Compound	Symmetry	Case	Theory	Remark	Result	lab value
TaIrSi2	Pmn21	-	revPBE	-	density of states within about 0.2 eV of the Fermi energy 0.394 states/eV per atom	-
InGaAlN3	P3m1	C substituting for N (next to 1 Al and 3 Ga), 5.56% C	PBEsol	-	a-axis lattice constant 3.270 angstrom; c-axis length 16.13 angstrom; doped-site bond distance d_avg, averaged over the 4 nearest neighbours 1.975 angstrom; lattice volume change on a per-atom basis 0.574 %	-
CoNi2Si6(001) surface	Immm	11.3 Å film	LDA	doubtful: it includes the strain energy of another functional's geometry	E_surf 1.79 J m⁻²	-
Ti3Co3Ge2Si	P3	neutral Co vacancy, 27-atom cell	r²SCAN	-	density of states within about 0.4 eV of the Fermi energy 0.644 states/eV per atom	-
Bi4SeS5	Pm	-	r2SCAN+D4	-	V/N 26.9 Å3/atom	-
NiO	R-3m	-	PBEsol	-	maximum atom-resolved spin moment 1.261 μB	ordered moment 2 μB (rhombohedral, for Ni, neutron diffraction)
Y3Si2I	P-3m1	Si_i⁰, 24-atom cell, from the pure elements	PET-OMat-S (machine-learned potential)	-	E_f 0.29 eV	-
In5PAs2Sb2	Cm	neutral As vacancy (site 2 of 2), 30-atom cell	PBEsol	-	mean radial displacement of the defect's first coordination shell (positive outward) -0.379 angstrom; largest host-atom relaxation distance 1.108 angstrom	-
MgScPtSi	P63mc	(10-10) surface, 11.2 Å film	PBEsol	-	E_vac − EF 3.34 eV	-
Li4SSe(11-20) surface	R-3m	8.3 Å film	PBE+D4	-	E_surf 0.61 J m⁻²	-
ZrFe6Si5Ge	P-6m2	-	MACE-MPA-0 (machine-learned potential)	not the ground state	formation enthalpy -0.44 eV atom⁻¹	-
Zr5SiSb3	P63/mcm	Sn_Sb, 16.7% Sn	LDA	-	density of states within about 0.4 eV of the Fermi energy 0.440 states/eV per atom	-
HfVO4(100) surface	P-421m	7.0 Å film	PBEsol	-	mean nearest-neighbour (NN) spacing 1.871 angstrom; slab thickness d between the centres of the outermost atoms 6.677 angstrom; shortest nearest-neighbor distance 1.742 angstrom	-
In2AlAs3	I-4m2	Ga_Al, 1 in 5	PBE+D3	-	theoretical energy of the lowest unoccupied state relative to the highest occupied state 0.125 eV	-
ThSiO4	-	(110) film, about 13 Å thick	r²SCAN	-	E_vac − E_CBM 2.49 eV	-
Al2PSb(11-20) surface	R3m	4.1 Å film	WC	-	E_vac − E_CBM 3.87 eV	-
Ge3Sn3P5N3	P-6	-	PBE	-	mass per unit volume 4.341 g/cc; mean nearest-neighbour (NN) spacing 2.167 angstrom; a-axis lattice constant 9.872 angstrom; c-axis length 3.495 angstrom; average nearest-neighbor distance around N (CN = 3) 2.035 angstrom; average nearest-neighbor distance around P (CN = 3) 2.436 angstrom	-
Cs2CuNbSe4(100) surface	Fddd	7.1 Å film	PBEsol	-	E_vac − EF 3.74 eV	-
ZnNi3O4	R-3m	V_O⁰ (next to 4 Ni and 2 Zn), 32-atom cell	PBEsol+U	-	total spin moment per cell 0.000 μB; maximum atom-resolved spin moment 1.617 μB	-
stishovite (silica)	-	(110) slab, 11.9 Å film	PBE+D3	-	VBM depth below vacuum 7.97 eV	SiO2 (amorphous): ionisation energy 9.4 eV
WMoS4	Cm	free-standing 2D crystal, 2 layers	PBE+D3(BJ)	-	mean nearest-neighbour (NN) spacing 2.403 angstrom; thickness between the outermost atoms 9.188 angstrom; average interlayer spacing 6.045 angstrom	-
Fe5CoRhPd3	P4mm	-	PBEsol	-	theoretical E_gap 0.00 eV	-
Ni4GeSi(100) surface	Pmn21	7.5 Å film	PBEsol	-	density of states within about 0.2 eV of the Fermi energy 0.664 states/eV per atom	-
La3YO6	P3m1	-	HSE06@PBE	-	theoretical width of the largest electronic gap close to EF 5.643 eV; theoretical energy of the lowest unoccupied state relative to the highest occupied state 5.643 eV	-